First-principles data

| formula | case | theory | remark | result |
|---|---|---|---|---|
| bare, unpassivated (001) surface of the monoclinic polymorph of HfO₂ | O atom (bonded to Mo, and to Hf of the surface) of intact adsorbed MoO2Cl2, areal coverage of 0.95 per square nanometer | r2SCAN+rVV10 | the surface is metastable, as it has a lower form; partly dissociated, with a bond stretched by over 18%; at best metastable, as a reacted form is lower; a bond of the surface opens | d(O–Mo) 1.82 angstrom; O–Hf bond length to the surface 2.03 angstrom; height above the topmost non-hydrogen atom of the adsorbate-free surface 0.7 angstrom |
| surface-hydroxylated m-ZrO₂(1̄11) (4.5 OH_br/nm²) | O atom (bonded to Mo, and to Zr of the surface) of intact adsorbed MoO2Cl2, areal coverage of 0.75 per square nanometer | r2SCAN+rVV10 | a bond of the surface opens | d(O–Mo) 1.75 angstrom; O–Zr bond length to the surface 2.24 angstrom; height above the topmost non-hydrogen atom of the adsorbate-free surface 0.4 angstrom |
| bare TiN(100) | O atom (in ClMoO2; bonded to Mo, and to Ti of the surface; one of 2 alike) of the adsorbed product of the step MoO2Cl2 → MoO2Cl* + Cl*, coverage 0.86 per nm² | r2SCAN+rVV10 | the product may have lower forms | d(O–Mo) 1.87 angstrom; O–Ti bond length to the surface 1.89 angstrom; height above the topmost non-hydrogen atom of the adsorbate-free surface 2.1 angstrom |